Calculated properties

formula	symmetry	case	method	result
Bi2O2S	P-3m1	-	r²SCAN	theoretical band gap 1.96 eV
tin tetrahydride	No. 15	8 GPa	HSE	theoretical E_g^dir 4.566 eV